Computed values

Q: What does r2SCAN give for the (1 0 0) surface of cubic Be2Au (space group Fd-3m)?
A: The work function is 5.0 eV.

Q: What does r2SCAN give for the (0 1 0) surface of orthorhombic niobium digermanide (NbGe2) (space group Cmcm)?
A: The work function is 4.6 eV.

Q: What does r2SCAN give for the (11-20) surface of hexagonal ordered W0.5Mo0.5C (space group P-6m2)?
A: The work function is 4.5 eV.

Q: What does r2SCAN give for the (1 0 3) surface of tetragonal AlSi2 (space group I4_1/amd)?
A: The work function is 4.8 eV.

Q: What does r2SCAN give for the (221) surface of Hf3Ag (space group Pm-3m)?
A: The work function is 3.8 eV.

Task: estimate the r2SCAN result for the (1 0 3) surface of tetragonal Co4GdCaAs4 (space group P4/mmm).
Answer: work function 4.0 eV

Task: estimate the r2SCAN+rVV10 result for the (11-20) surface of rhombohedral GeAs4 (space group R-3m).
Answer: work function 4.4 eV

Task: estimate the r2SCAN result for the (0 0 1) surface of tetragonal Nb8Bi2O7 (space group I4/mmm).
Answer: work function 4.7 eV

Task: estimate the r2SCAN result for the (3 3 1) surface of cubic AlNbNi2 (space group Fm-3m) (nonmagnetic calculation).
Answer: work function 4.5 eV

Task: estimate the r2SCAN result for the (1 1 1) surface of monoclinic Ru2Zr3Y2 (space group C2/c).
Answer: work function 2.9 eV

Task: estimate the r2SCAN result for the (1 0 -1) surface of monoclinic Ti4N3 (space group P2/c).
Answer: work function 3.1 eV

Task: estimate the PBEsol result for the (301) surface of Pd2AgHg (space group I4/mmm).
Answer: work function 4.7 eV

Task: estimate the r2SCAN result for the (11-23) surface of rhombohedral W3Ti (space group R-3m).
Answer: work function 4.2 eV

Q: What does r2SCAN+rVV10 give for the (010) surface of TiNb2 (space group Fmmm)?
A: The work function is 4.5 eV.

Task: estimate the r2SCAN result for the (1 1 0) surface of tetragonal Al3Os2TcGe2 (space group P4/mmm).
Answer: work function 4.7 eV

Q: What does r2SCAN give for the (1 1 0) surface of cubic Ni2LaSrO6 (space group Fm-3m)?
A: The work function is 6.2 eV.

Task: estimate the r2SCAN result for the (1 0 3) surface of tetragonal Ga8Cu2La (space group I4/mmm).
Answer: work function 3.7 eV

Q: What does r2SCAN give for the (02-21) surface of trigonal RhCuTe2 (space group P-3m1)?
A: The work function is 4.9 eV.

Q: What does r2SCAN give for the (1 0 0) surface of orthorhombic OsRuRe (space group Ama2)?
A: The work function is 5.0 eV.

Q: What does r2SCAN give for the (10-11) surface of WRe2C2 (space group P63/mmc)?
A: The work function is 5.0 eV.

Q: What does r2SCAN give for the (021) surface of Sc2WB6 (space group Pbam)?
A: The work function is 3.9 eV.

Task: estimate the r2SCAN result for the (11-20) surface of rhombohedral MoNb4Ti2Hf (space group R3m).
Answer: work function 4.5 eV

Q: What does r2SCAN give for the (11-22) surface of hexagonal Al4Zr5 (space group P6_3/mcm)?
A: The work function is 4.0 eV.

Q: What does r2SCAN give for the (11-20) surface of trigonal InRu3Sc2 (space group P-3m1)?
A: The work function is 4.3 eV.